Formula  Symmetry  System  Functional  Remark  Formation energy [eV]
intermetallic ZrNi<sub>4</sub>Cu  F-43m, No. 216  neutral Zr antisite on the Cu site (Zr<sub>Cu</sub>), 24-atom supercell, elemental reference states  DFT (PBEsol)  -  -0.54
BaIrPtGa2  P4/nmm  neutral Pt-on-Ir antisite, 30-atom cell, from the pure elements  r2SCAN+SOC  doubtful: it includes the strain energy of another functional's geometry  -0.80
SrAuAs  P-6m2  neutral O interstitial, 36-atom cell, from the pure elements  SevenNet-0 (machine-learned potential)  -  -2.04
Ti5GaSi2  I4/mcm  neutral Ga-on-Ti antisite (11-fold site), 32-atom cell, from the pure elements  optPBE-vdW  doubtful: it includes the strain energy of another functional's geometry  1.14
tantalum tungsten sulfide (TaW<sub>2</sub>S<sub>6</sub>)  Cm, No. 8  neutral S monovacancy (V<sub>S</sub>) (site 2 of 6), 27-atom supercell, elemental reference states  optB88-vdW  doubtful: it includes the strain energy of another functional's geometry  3.31
VCoSi  R-3m  neutral H interstitial, 24-atom cell, from the pure elements  r2SCAN+rVV10  -  0.08
Al<sub>3</sub>Ga<sub>3</sub>As<sub>2</sub>Sb<sub>4</sub>  Pmm2, No. 25  neutral native As interstitial (As<sub>i</sub>), 24-atom supercell, elemental reference states  HSE06 hybrid DFT  doubtful: it includes the strain energy of another functional's geometry  2.53
Sn<sub>3</sub>Ge<sub>3</sub>Si  Cm, No. 8  neutral Sn monovacancy (V<sub>Sn</sub>) (site 5 of 6), 42-atom supercell, elemental reference states  rev-vdW-DF2  doubtful: it includes the strain energy of another functional's geometry  1.10
hafnium tantalum carbide (Hf<sub>3</sub>Ta<sub>2</sub>C<sub>5</sub>)  C2/m, No. 12  neutral Hf monovacancy (V<sub>Hf</sub>) (site 1 of 2), 30-atom supercell, elemental reference states  r2SCAN+D3(BJ)-ATM  -  6.55
intermetallic SrIrRh<sub>2</sub>Ga<sub>4</sub>  R-3m, No. 166  neutral Ir monovacancy (V<sub>Ir</sub>), 32-atom supercell, elemental reference states  HSE06 hybrid DFT  doubtful: it includes the strain energy of another functional's geometry  0.82
Sc<sub>4</sub>CN  P2/m, No. 10  neutral N monovacancy (V<sub>N</sub>), 24-atom supercell, elemental reference states  r2SCAN meta-GGA  -  4.79
In3Ga3Al2Sb8  Cm  neutral Ga vacancy (site 1 of 3), 48-atom cell, from the pure elements  HSE06 hybrid DFT  doubtful: it includes the strain energy of another functional's geometry  2.66
WRuO4  Cmmm  neutral O vacancy (next to 2 Ru and 1 W), 24-atom cell, from the pure elements  revTPSS  doubtful: it includes the strain energy of another functional's geometry  4.11
intermetallic Hf<sub>4</sub>InGa  P4/mcc, No. 124  neutral Hf antisite on the Ga site (Hf<sub>Ga</sub>), 24-atom supercell, elemental reference states  r2SCAN+rVV10  doubtful: it includes the strain energy of another functional's geometry  2.24
radium scandium tungsten oxide (Ra<sub>2</sub>ScWO<sub>6</sub>)  Fm-3m, No. 225  neutral W antisite on the Sc site (W<sub>Sc</sub>), 40-atom supercell, elemental reference states  optPBE-vdW  doubtful: it includes the strain energy of another functional's geometry  5.50
intermetallic Ta<sub>7</sub>Nb<sub>9</sub>  Pm-3m, No. 221  neutral Ta monovacancy (V<sub>Ta</sub>) (site 1 of 3), Nb-rich case, periodic cell with 32 atoms  r2SCAN-L  doubtful: it includes the strain energy of another functional's geometry  2.36
Zr<sub>2</sub>Hf<sub>3</sub>S<sub>9</sub>Se  P3m1, No. 156  neutral native Se interstitial (Se<sub>i</sub>), 45-atom supercell, elemental reference states  rVV10  -  1.67
intermetallic Y<sub>3</sub>Zn<sub>4</sub>Ga<sub>4</sub>  C2/m, No. 12  neutral Zn monovacancy (V<sub>Zn</sub>), 33-atom supercell, elemental reference states  HSE06 hybrid DFT  doubtful: it includes the strain energy of another functional's geometry  1.33
TiMoSiC3  P3m1  neutral C vacancy (site 2 of 6), 48-atom cell, from the pure elements  HSE06 hybrid DFT  doubtful: it includes the strain energy of another functional's geometry  -0.36
intermetallic Mg<sub>2</sub>La<sub>3</sub>In<sub>4</sub>  C2/m, No. 12  neutral La monovacancy (V<sub>La</sub>) (site 2 of 2), 36-atom supercell, elemental reference states  SevenNet-0 (machine-learned potential)  -  1.57
Ca<sub>3</sub>AsP<sub>2</sub>  P-62m, No. 189  neutral Ca antisite on the As site (Ca<sub>As</sub>), 36-atom supercell, elemental reference states  optPBE-vdW  doubtful: it includes the strain energy of another functional's geometry  3.82
hafnium niobium titanium carbide (Hf<sub>3</sub>Nb<sub>3</sub>TiC<sub>7</sub>)  Cm, No. 8  neutral Hf monovacancy (V<sub>Hf</sub>) (site 1 of 3), 42-atom supercell, elemental reference states  HSE06 hybrid DFT  doubtful: it includes the strain energy of another functional's geometry  8.55
Ga<sub>6</sub>P<sub>2</sub>AsSb<sub>3</sub>  P1, No. 1  neutral Ga monovacancy (V<sub>Ga</sub>) (site 1 of 6), 24-atom supercell, elemental reference states  DFT (PBEsol)  doubtful  2.59
intermetallic TiMoAl<sub>6</sub>  P4/mmm, No. 123  neutral Ti monovacancy (V<sub>Ti</sub>), 32-atom supercell, elemental reference states  PET-MAD-S 1.6 (machine-learned potential)  -  3.12
intermetallic La<sub>2</sub>CuZn<sub>4</sub>Al<sub>3</sub>  P-4m2, No. 115  neutral Zn monovacancy (V<sub>Zn</sub>) (site 3 of 3), 30-atom supercell, elemental reference states  HSE06 hybrid DFT  doubtful: it includes the strain energy of another functional's geometry  1.16
intermetallic ZrTiZn<sub>4</sub>  F-43m, No. 216  neutral Ti antisite on the Zr site (Ti<sub>Zr</sub>), 24-atom supercell, elemental reference states  r2SCAN meta-GGA  -  0.37
indium aluminum arsenide (InAl<sub>2</sub>As<sub>3</sub>)  Cmc2<sub>1</sub>, No. 36  neutral Al monovacancy (V<sub>Al</sub>), 36-atom supercell, elemental reference states  SevenNet-l3i5 (machine-learned potential)  -  2.44
GaIn<sub>4</sub>As<sub>4</sub>Sb  Cm, No. 8  neutral As monovacancy (V<sub>As</sub>) (site 1 of 4), 30-atom supercell, elemental reference states  HSE06 hybrid DFT  doubtful: it includes the strain energy of another functional's geometry  3.05
yttrium zirconium nitride (YZr<sub>5</sub>N<sub>6</sub>)  C2/m, No. 12  neutral interstitial H atom (H<sub>i</sub>), 36-atom supercell, elemental reference states  WC  doubtful: it includes the strain energy of another functional's geometry  1.10
manganese chromium selenide (MnCr<sub>2</sub>Se<sub>4</sub>)  P-1, No. 2  neutral Cr monovacancy (V<sub>Cr</sub>), 28-atom supercell, elemental reference states  PET-OMat-S (machine-learned potential)  doubtful  1.27
Mn<sub>2</sub>Nb Laves phase  -  neutral Nb monovacancy (V<sub>Nb</sub>), Nb-rich case, periodic cell with 36 atoms  DFT (PBEsol)  -  3.39
AgBa<sub>2</sub>SbO<sub>6</sub>  I4/m, No. 87  neutral Sb monovacancy (V<sub>Sb</sub>), 50-atom supercell, elemental reference states  BEEF-vdW  doubtful: it includes the strain energy of another functional's geometry  9.28